DFT results

SrCuGe (P4/nmm, No. 129), Au_Cu center, site fraction 1/8 by DFT-HSE06 (remark: doubtful: it includes the strain energy of another functional's geometry) -> substitution energy -0.33 eV
Ti6Rh7Al16 (Fm-3m, No. 225), Hf_Ti center, site fraction 1/6 by DFT-r2SCAN -> substitution energy -0.27 eV
HfTi4C2N3 (I4mm, No. 107), Zr_Hf center, site fraction 1/5 by DFT-r2SCAN (remark: doubtful) -> substitution energy 0.19 eV
Fe2NiAl3 (P4/mmm, No. 123), Sn_Al center (next to 6 Al, 4 Fe and 4 Ni), site fraction 1/12 by MACE-MPA-0 (machine-learned potential) -> substitution energy 1.64 eV
W4Ni3 (P1), Nb substituting for W (site 2 of 4), 1 in 16 by DFT-r2SCAN -> substitution energy -0.28 eV
Ga2PAs (Pm, No. 6), S_P center (site 1 of 4), site fraction 1/8 by DFT-HSE06 (remark: doubtful: it includes the strain energy of another functional's geometry) -> substitution energy 0.87 eV
Hg2Zn2SeTe3 (P-4m2), Cl substituting for Te (next to 2 Hg and 2 Zn), 1 in 12 by DFT-PBEsol -> substitution energy -0.03 eV
MgMnPt2 (P4/mmm, No. 123), Mo_Mn center, site fraction 1/8 by OFR2 (remark: not the ground state; doubtful: it includes the strain energy of another functional's geometry) -> substitution energy 1.87 eV
TiCoPtAl (I-4m2, No. 119), Ta_Ti center, site fraction 1/8 by DFT-r2SCAN -> substitution energy 1.18 eV
Ba3Ag2 (R-3, No. 148), Ca_Ba center (14-fold site), site fraction 1/18 by DFT-PBEsol -> substitution energy -0.17 eV
D019 Ti3Sn (P63/mmc, No. 194), Bi_Sn center, site fraction 1/6 by r2SCAN+SOC -> substitution energy 0.91 eV
AsNbO4 (P-1, No. 2), Sn_As center, site fraction 1/6 by rVV10 -> substitution energy 0.45 eV
triclinic CaGe2O5, Ag_Ge center (site 3 of 3), site fraction 1/8 by DFT-HSE06 -> substitution energy 8.61 eV
chalcopyrite MgSiP2 (I-42d, No. 122), Zr_Mg center, site fraction 1/10 by WC (remark: doubtful: it includes the strain energy of another functional's geometry) -> substitution energy 1.27 eV
HPbSeBr (C2/m), Te substituting for Br, 1 in 6 by r2SCAN+rVV10 -> substitution energy 2.43 eV
stibnite (Sb2S3), Hf_Sb center (3-fold site), site fraction 1/16 by rVV10 (remark: doubtful) -> substitution energy -2.61 eV
PdAl2 (Fm-3m, No. 225), Li_Pd center, site fraction 1/8 by DFT-HSE06 -> substitution energy 2.85 eV
Cr3Si-type Mo3Si, Pd_Si center, site fraction 1/8 by DFT-PBEsol -> substitution energy 1.44 eV
SrCa2Mg9 (R-3m, No. 166), Eu_Ca center, site fraction 1/8 by DFT-HSE06 -> substitution energy 0.00 eV
Ti9NbZn2 (P4/mmm, No. 123), Mg_Ti center (site 2 of 4), site fraction 1/18 by PET-OMAD-S (machine-learned potential) -> substitution energy 0.67 eV
CuHg2BSe4 (I-4), Zn substituting for B, 1 in 5 by DFT-HSE06 -> substitution energy -0.64 eV
CsBeBr3 (C2/m, No. 12), Se_Br center (5-fold site), site fraction 1/24 by PET-OMat-S (machine-learned potential) -> substitution energy 2.30 eV
Ti6GaC (R-3, No. 148), P_C center, site fraction 1/4 by DFT (LDA) (remark: doubtful: it includes the strain energy of another functional's geometry) -> substitution energy 0.66 eV
Ta2Mn3Ge (R-3m, No. 166), Hf_Ta center, site fraction 1/8 by DFT-PBEsol -> substitution energy -0.17 eV
YB6 (Pm-3m, No. 221), Mg_Y center, site fraction 1/8 by PET-OMat-S (machine-learned potential) -> substitution energy 2.63 eV
YPt2B (P3212, No. 153), Al_Pt center, site fraction 1/18 by MACE-MPA-0 (machine-learned potential) -> substitution energy 1.45 eV
TiMoSi (P31m, No. 157), Nb_Ti center, site fraction 1/9 by DFT-HSE06 -> substitution energy 0.03 eV
Zr3Pd2Zn7 (C2/m, No. 12), Y_Zr center (15-fold site), site fraction 1/9 by DFT-HSE06 -> substitution energy -0.22 eV
thortveitite-type In2Si2O7, Ga_In center, site fraction 1/8 by optB88-vdW (remark: doubtful: it includes the strain energy of another functional's geometry) -> substitution energy -0.27 eV
CuMn5S8 (I-4m2, No. 119), Cd_Mn center (4-fold site), site fraction 1/10 by DFT-PBEsol -> substitution energy 0.48 eV
Ba3Ga5 (P63/mmc, No. 194), La_Ba center (18-fold site), site fraction 1/12 by DFT (LDA) (remark: doubtful: it includes the strain energy of another functional's geometry) -> substitution energy 0.69 eV
Cd7S5Se2 (I-4m2), Br substituting for Se, 1 in 4 by DFT-r2SCAN -> substitution energy 0.89 eV